According to DFT (LDA), Hf2O6SrZn [#123] has an electron effective mass m* of 0.28 m_e. According to RPBE, a sheet of PbSnS2 (+0.75% biaxial strain in its plane) (remark: doubtful) has an electron effective mass m* of 0.21 m_e. At the DFT-PBEsol level, BMgNaO3 [#15] (uniaxial strain ∥ [100]: +1%) shows an electron effective mass m* of 0.46 m_e. According to DFT-PBE, Hf2O6PbSn [#38] (-1% (010) biaxial strain) has an electron effective mass m* of 0.34 m_e. According to DFT-r2SCAN, ordered Rb0.5K0.5H2N [#6] (uniaxial [100] strain of +1.5%, laterally clamped) has an electron effective mass m* of 0.44 m_e. According to PW91, ordered Ge0.25Si0.75O2 [#5] has an electron effective mass m* of 0.71 m_e. According to DFT (LDA), yttrium niobate (YNbO4) [#115] (remark: doubtful) has an electron effective mass m* of 0.62 m_e. According to optB86b-vdW, ordered Li3P0.5As0.5 [#187] (+4.5% (10-10) biaxial strain) has an electron effective mass m* of 0.31 m_e. At the DFT-PBEsol level, CdMg5O6 [#12] (+1.5% biaxial (001) strain at constant perpendicular cell length) shows an electron effective mass m* of 0.30 m_e. According to LDA (VWN), ordered W0.5Mo0.5Te2 [#187] has an electron effective mass m* of 0.46 m_e. At the LAK level, PbGeSSe [Pmc21] (remark: doubtful: it relaxed to a cell whose proportions differ from the given one's by over 8%) shows an electron effective mass m* of 0.38 m_e. According to DFT-PBEsol, CdZnSc4O8 [F-43m] has an electron effective mass m* of 0.38 m_e.